r²SCAN gives an O vacancy (charge +1; the missing O was bonded to 1 In, 1 Ga and 2 Zn; nearest metals Zn at 2.1 Å, Ga at 2.2 Å, In at 2.4 Å, Zn at 2.9 Å and Zn at 2.9 Å) in amorphous InGaZnO4 with a low mass density of 4.75 g cm⁻³ (remark: not checked against measurements; a learned potential made the glass; this form is never the stable one in HSE06) an RMS field spread σB of the whole In, Ga and H EPR hyperfine pattern about its center of gravity of 683.4 mT, an RMS field spread σB of the whole In, Ga and H EPR hyperfine pattern about its center of gravity (largest single-nucleus contribution excluded) of 8.4 mT and a spin PR (fraction of the ~170-atom supercell) of 0.025.
LAK on r²SCAN geometries predicts that interstitial H (charge 0; as unbonded H; nearest metals Zn at 2.3 Å, Ga at 2.5 Å, Zn at 2.7 Å, Ga at 2.7 Å and In at 2.7 Å) in amorphous In-Ga-Zn oxide (In:Ga:Zn = 1:2:1) (remark: not checked against measurements; a learned potential made the glass; this form is never the stable one in HSE06) has an RMS field spread σB of the whole In, Ga and H EPR hyperfine pattern about its center of gravity of 27.9 mT, an RMS field spread σB of the whole In, Ga and H EPR hyperfine pattern about its center of gravity (largest single-nucleus contribution excluded) of 16.3 mT and a spin PR (fraction of the ~170-atom supercell) of 0.020.
LAK on r²SCAN geometries gives an O vacancy (charge +1; the missing O was bonded to 2 Ga and 1 Zn; nearest metals Ga at 1.7 Å, Ga at 1.7 Å, Zn at 2.6 Å, Ga at 3.3 Å and Zn at 3.5 Å) in amorphous 1:3:2 indium-gallium-zinc oxide (remark: not checked against measurements; a learned potential made the glass; this form is never the stable one in HSE06) an RMS field spread σB of the whole In, Ga and H EPR hyperfine pattern about its center of gravity of 84.9 mT, an RMS field spread σB of the whole In, Ga and H EPR hyperfine pattern about its center of gravity (largest single-nucleus contribution excluded) of 16.0 mT and a spin PR (fraction of the ~170-atom supercell) of 0.038.
LAK on r²SCAN geometries gives an O vacancy holding one H (charge 0; as H on metal; the missing O was bonded to 4 Zn; nearest metals Zn at 2.0 Å, Zn at 2.0 Å, Zn at 2.0 Å, Zn at 2.2 Å and Zn at 3.2 Å) in amorphous 1:3:6 indium-gallium-zinc oxide (remark: not checked against measurements; a learned potential made the glass; it may ionize in a larger cell; this form is never the stable one in HSE06) an RMS field spread σB of the whole In, Ga and H EPR hyperfine pattern about its center of gravity of 2.8 mT, an RMS field spread σB of the whole In, Ga and H EPR hyperfine pattern about its center of gravity (largest single-nucleus contribution excluded) of 2.0 mT and a spin PR (fraction of the ~150-atom supercell) of 0.048.
HSE06 on r²SCAN geometries gives interstitial H (charge 0; as H on metal; nearest metals Zn at 1.8 Å, Zn at 1.9 Å, Zn at 2.2 Å, Zn at 2.6 Å and Zn at 2.8 Å) in a-GaZnO (Ga:Zn = 1:1) (remark: not checked against measurements; a learned potential made the glass; the structure isn't a minimum in HSE06; this form is never the stable one in HSE06) an RMS field spread σB of the whole In, Ga and H EPR hyperfine pattern about its center of gravity of 15.3 mT, an RMS field spread σB of the whole In, Ga and H EPR hyperfine pattern about its center of gravity (largest single-nucleus contribution excluded) of 1.0 mT and a spin PR (fraction of the ~160-atom supercell) of 0.042.
HSE06 on r²SCAN geometries predicts that an O vacancy (charge +1; the missing O was bonded to 1 In and 2 Ga; nearest metals In at 2.0 Å, Ga at 2.0 Å, Ga at 3.1 Å, Ga at 3.1 Å and Ga at 3.5 Å) in a-InGaO (In:Ga = 1:5) (remark: not checked against measurements; a learned potential made the glass; this form is never the stable one in HSE06) has an RMS field spread σB of the whole In, Ga and H EPR hyperfine pattern about its center of gravity of 335.6 mT, an RMS field spread σB of the whole In, Ga and H EPR hyperfine pattern about its center of gravity (largest single-nucleus contribution excluded) of 41.1 mT and a spin PR (fraction of the ~180-atom supercell) of 0.040.
HSE06 on r²SCAN geometries gives an O vacancy (charge +1; the missing O was bonded to 3 Ga; nearest metals Ga at 1.7 Å, Ga at 1.9 Å, Ga at 2.5 Å, Ga at 3.0 Å and Ga at 3.5 Å) in amorphous Ga2O3 (remark: not checked against measurements; a learned potential made the glass; this form is never the stable one in HSE06) an RMS field spread σB of the whole In, Ga and H EPR hyperfine pattern about its center of gravity of 60.9 mT, an RMS field spread σB of the whole In, Ga and H EPR hyperfine pattern about its center of gravity (largest single-nucleus contribution excluded) of 25.4 mT and a spin PR (fraction of the ~180-atom supercell) of 0.039.